Within DFT (PBEsol), MgZn3TeS2Se (Amm2) is found to have a bulk elastic modulus of 58 GPa. Within PET-OMat-S (machine-learned potential), Be2Zn3S2Te3 (R3m) is found to have a bulk elastic modulus of 54 GPa. GaAl5N5P (P3m1) was studied in MACE-MPA-0 (machine-learned potential), where its bulk elastic modulus equals 150 GPa. TaRu3Ga2 (P4/mmm) was studied in PET-MAD-S 1.6 (machine-learned potential), where its bulk elastic modulus equals 192 GPa.